lanthanum oxyiodide (P4/nmm) by PBE+D3 => energy of formation -2.99 eV per atom
Al1 In3 O6 (R3) by PBE+D3(BJ) (remark: doubtful: it includes the strain energy of another functional's geometry) => energy of formation -1.95 eV per atom
C1 Hf4 N1 Sn2 (P3̄m1) by SCAN (remark: doubtful: it includes the strain energy of another functional's geometry) => energy of formation -1.00 eV per atom
Ge1 S2 Sn1, two-dimensional structure by LDA (remark: doubtful: it includes the strain energy of another functional's geometry) => energy of formation -0.37 eV per atom